Calculated properties

| Compound | Space group | Method | Result | experiment |
|---|---|---|---|---|
| Al1 Si1 Te1 | R-3m | r²SCAN | crystal density 3.61 g/cm³; E_hull (compound itself excluded from the hull) 1 meV per atom; atomisation energy per atom 3.82 eV/atom | - |
| Mn-Fe-Co compound Mn14FeCo | P4/mmm | r²SCAN | crystal density 6.67 g/cm³; E_hull (compound itself excluded from the hull) 59 meV per atom; atomisation energy per atom 3.40 eV/atom; DOS at the Fermi level 0.62 per eV per atom | - |
| Nb-Sn compound NbSn2 | Fddd | r²SCAN | crystal density 8.12 g/cm³; E_hull (compound itself excluded from the hull) -2 meV per atom; atomisation energy per atom 4.43 eV/atom; DOS at the Fermi level 0.54 per eV per atom | density 8.08 g/cm³ |
| rubidium gadolinium molybdenum oxide (Rb5GdMo4O16) | P2/m | r²SCAN+U | crystal density 4.35 g/cm³; E_hull (compound itself excluded from the hull) 2 meV per atom | - |